First-principles data

DFT (r2SCAN) run on Cu2Cd0.25Mn0.75GeS4 in Pmn2_1, substitutionally disordered alloy finished: mean nearest neighbour distances (Cd–S) = 2.53 Å, mean nearest neighbour distances (Mn–S) = 2.42 Å
DFT (r2SCAN) run on NiSc0.5Al0.5 in Pm-3m, substitutionally disordered alloy finished: mean nearest neighbour distances (Ni–Al) = 2.56 Å, mean nearest neighbour distances (Ni–Sc) = 2.66 Å
DFT (r2SCAN) run on Al1.5In0.5O3 in R-3c, substitutionally disordered alloy finished: mean nearest neighbour distances (In–O) = 2.14 Å, mean nearest neighbour distances (Al–O) = 1.95 Å
DFT (r2SCAN) run on Cu2Hg0.25Co0.75GeS4 in I-42m, substitutionally disordered alloy finished: mean nearest neighbour distances (Hg–S) = 2.54 Å, mean nearest neighbour distances (Co–S) = 2.30 Å